With r2SCAN, we obtain for W2VTa [Pmmm] (fixed TaTiW2 cell) an average nearest-neighbor distance of 2.762 Å and an average nearest-neighbor distance at the 8-coordinate V site of 2.775 Å.
With PBEsol, we obtain for Ge3Hf3N8 [P-6] (+2% (0001) biaxial strain, out-of-plane dimension fixed) an average nearest-neighbor distance of 1.926 Å, a distance from hafnium to the closest atom in its first coordination shell of 2.022 Å and a distance from Hf to its farthest first-shell neighbor of 2.099 Å.